First-principles data

formula, system, functional, remark, result
oxygen vacancy in amorphous indium–gallium–zinc oxide (In:Ga:Zn atomic ratio 2:3:1), mean over samples, HSE06 (relaxed in HSE06), a learned potential made the glass; not checked against measurements, "macroscopic migration barrier, highest saddle on the easiest long-range path minus deepest-site energy, q = +2 1.56 eV"
oxygen vacancy in low-density amorphous InGaZnO4 (4.75 g/cm³), 168-atom sample no. 7, DFT-HSE06, a learned potential made the glass; not checked against measurements, "macroscopic migration barrier, highest saddle on the easiest long-range path minus deepest-site energy, q = +2 1.64 eV"
"H_i defect in amorphous In-Ga-Zn oxide, cation ratio In:Ga:Zn = 2:1:3", 162-atom sample no. 4, HSE06 (relaxed in HSE06), "a learned potential made the glass; the activation energy is too high, to judge by measurements", "macroscopic migration barrier, highest saddle on the easiest long-range path minus deepest-site energy, q = +1 1.31 eV"
interstitial H in amorphous In-Ga-Zn oxide (In:Ga:Zn = 3:1:1), 168-atom sample no. 8, DD-PBE0, "a learned potential made the glass; the activation energy is too high, to judge by measurements", "macroscopic migration barrier, highest saddle on the easiest long-range path minus deepest-site energy, q = +1 1.59 eV"
oxygen vacancy in amorphous indium–zinc oxide (In:Zn atomic ratio 2:1), 168-atom sample no. 3, HSE06 (relaxed in HSE06), a learned potential made the glass; not checked against measurements; corrected for the glass's own relaxation; a lower path may be missing, "macroscopic migration barrier, highest saddle on the easiest long-range path minus deepest-site energy, q = +2 1.21 eV"
an O vacancy in amorphous In-Zn oxide (In:Zn = 1:2), mean over samples, DD-PBE0, a learned potential made the glass; not checked against measurements, "macroscopic migration barrier, highest saddle on the easiest long-range path minus deepest-site energy, q = +2 1.24 eV"
"H_i defect in amorphous In-Ga-Zn oxide, cation ratio In:Ga:Zn = 1:3:6", 154-atom sample no. 5, HISS, "a learned potential made the glass; the activation energy is too high, to judge by measurements; the highest saddle's energy is only estimated", "macroscopic migration barrier, highest saddle on the easiest long-range path minus deepest-site energy, q = +1 1.63 eV"
an O vacancy in amorphous In-Ga-Zn oxide (In:Ga:Zn = 3:1:2), 168-atom sample no. 5, DD-PBE0, a learned potential made the glass; not checked against measurements; the highest saddle's energy is only estimated, "macroscopic migration barrier, highest saddle on the easiest long-range path minus deepest-site energy, q = +2 1.08 eV"
"H_i defect in amorphous Ga-Zn oxide, cation ratio Ga:Zn = 2:1", 168-atom sample no. 2, HISS, "a learned potential made the glass; the activation energy is too high, to judge by measurements", "macroscopic migration barrier, highest saddle on the easiest long-range path minus deepest-site energy, q = +1 1.23 eV"
"H_i defect in amorphous In-Ga oxide, cation ratio In:Ga = 3:1", 180-atom sample no. 5, DD-PBE0, "a learned potential made the glass; the activation energy is too high, to judge by measurements", "macroscopic migration barrier, highest saddle on the easiest long-range path minus deepest-site energy, q = +1 1.61 eV"